formula, space group, method, formation enthalpy [eV per atom]
trigonal Al₆Bi₂C₁₂Hf₃NaZr₆, P3̄m1, DFT (r2SCAN), -0.70
orthorhombic InO₄V, Pnma, r2SCAN+rVV10, -2.30
orthorhombic Cl₂Mg₄Se₃, Fdd2, r2SCAN+rVV10, -1.71
monoclinic As₆Ca₆Cd₇LaNaSe₆, Pm, r2SCAN+rVV10, -1.26
cubic BiO₁₂Tb₇, Pa3̄, hybrid DFT (HSE06), -3.35
LiBaMgAlSiN4, I-4, DFT (r2SCAN), -1.21
orthorhombic BeGa₂O₄, Pnma, r2SCAN+rVV10, -2.40
cubic Ag₄O₄STe, P2₁3, r2SCANh, -0.78
monoclinic CaK₃Mn₄O₁₆SrY₃, Pm, DFT (r2SCAN), -2.68
SnMoO4, Pnma, DFT (r2SCAN), -1.88
tetragonal FeNi₂V₅, P4̄m2, DFT (r2SCAN), -0.13
orthorhombic ordered TiCuGe₀.₅Si₀.₅, Pmn2₁, DFT (r2SCAN), -0.52
tetragonal Al₆CsRh₈Te₂, P4/mmm, DFT (r2SCAN), -1.00
rhombohedral AgAuO₄Sc₂, R3̄m, r2SCAN+rVV10, -2.49
monoclinic ordered CaMgSe₀.₅S₁.₅, P2/c, DFT (r2SCAN), -1.99
rhombohedral FLuO, R3̄m, DFT (r2SCAN), -4.13